Fe₆Zn₂S₁₁ [#5]
functional: r²SCAN
ρ: 3.46 g cm⁻³
E_hull (compound itself excluded from the hull): 60 meV/atom
atomization energy per atom: 3.92 eV/atom

Y9Si46 [P321], no spin
functional: r²SCAN
ρ: 3.12 g cm⁻³
atomization energy per atom: 4.87 eV/atom
electronic density of states at the Fermi level N(E_F): 0.122 per eV per atom

Ir₃Co₈MnB₄ [#6]
functional: r²SCAN
ρ: 11.71 g cm⁻³
atomization energy per atom: 5.62 eV/atom
electronic density of states at the Fermi level N(E_F): 0.668 per eV per atom

MoCu₃O₃ [#11]
functional: r²SCAN
ρ: 6.32 g cm⁻³
E_hull (compound itself excluded from the hull): 43 meV/atom
atomization energy per atom: 4.84 eV/atom
electronic density of states at the Fermi level N(E_F): 0.19 per eV per atom

Y4AgGa3 [Imm2]
functional: r²SCAN
ρ: 5.78 g cm⁻³
E_hull (compound itself excluded from the hull): 27 meV/atom
atomization energy per atom: 4.11 eV/atom
electronic density of states at the Fermi level N(E_F): 0.53 per eV per atom

HfAg₂GeO₅ [#14]
functional: r²SCAN
ρ: 7.15 g cm⁻³
E_hull (compound itself excluded from the hull): 74 meV/atom
atomization energy per atom: 5.21 eV/atom

Ni₆Y₃N [#12]
functional: r²SCAN
ρ: 7.06 g cm⁻³
E_hull (compound itself excluded from the hull): 85 meV/atom
atomization energy per atom: 5.09 eV/atom
electronic density of states at the Fermi level N(E_F): 0.61 per eV per atom

AlGeSe [#164]
functional: r2SCAN+rVV10
ρ: 4.09 g cm⁻³
atomization energy per atom: 4.08 eV/atom

PtPdMg₂ [#139]
functional: r²SCAN
ρ: 9.35 g cm⁻³
E_hull (compound itself excluded from the hull): -9 meV/atom
atomization energy per atom: 4.13 eV/atom
electronic density of states at the Fermi level N(E_F): 0.23 per eV per atom

MgSO₃·5H₂O [#8]
functional: r2SCAN+rVV10
ρ: 1.62 g cm⁻³
E_hull (compound itself excluded from the hull): 48 meV/atom
atomization energy per atom: 3.86 eV/atom

Mn₄Nb₂Si₅ [#72]
functional: r²SCAN
ρ: 6.22 g cm⁻³
E_hull (compound itself excluded from the hull): -26 meV/atom
atomization energy per atom: 4.97 eV/atom
electronic density of states at the Fermi level N(E_F): 0.41 per eV per atom

Ga₂SiO₃ [#2]
functional: r²SCAN
ρ: 4.08 g cm⁻³
E_hull (compound itself excluded from the hull): 74 meV/atom
atomization energy per atom: 5.17 eV/atom
electronic density of states at the Fermi level N(E_F): 0.06 per eV per atom

YScFe2CoIr [Cm]
functional: r²SCAN
ρ: 8.63 g cm⁻³
E_hull (compound itself excluded from the hull): 95 meV/atom
atomization energy per atom: 5.30 eV/atom
electronic density of states at the Fermi level N(E_F): 0.49 per eV per atom

W₄Ir₄Au₇AgSe₂₄ [#11], ISPIN = 1
functional: r2SCAN+rVV10
ρ: 9.34 g cm⁻³
atomization energy per atom: 4.24 eV/atom
electronic density of states at the Fermi level N(E_F): 0.055 per eV per atom

SnInBSe₅ [#143]
functional: r2SCAN+rVV10
ρ: 5.57 g cm⁻³
E_hull (compound itself excluded from the hull): 40 meV/atom
atomization energy per atom: 3.64 eV/atom
electronic density of states at the Fermi level N(E_F): 0.07 per eV per atom

TcFe₃O₈ [#5]
functional: r²SCAN
ρ: 5.12 g cm⁻³
E_hull (compound itself excluded from the hull): 142 meV/atom
atomization energy per atom: 5.03 eV/atom